DFT results

gas-phase reaction Ge(iBu)Cl3 → GeHCl3 + Me2C=CH2 | PBE0-D3(BJ) | absolute value of the TS imaginary frequency 616 cm-1 | transition-state C-H bond length (bond being broken) 1.899 angstrom | transition-state Ge-C bond length (bond being broken) 2.043 angstrom | internuclear distance of the partially formed Ge-H bond in the activated complex 1.639 angstrom
tetragonal Ta4N3 (space group #139), vacancy-assisted diffusion of substitutional ruthenium on tantalum sites, an ordered alloy | r2SCAN | Bader charge on Ru in the most stable configuration -0.52 e | magnetic moment of Ru in the lowest-energy state 0.0 μB | defect-induced volume change upon relaxation, lowest-energy state -0.8 Å3 | d_min(Ru-N) in the lowest-energy configuration 2.47 angstrom | d_min(Ru-Ta) in the lowest-energy configuration 2.54 angstrom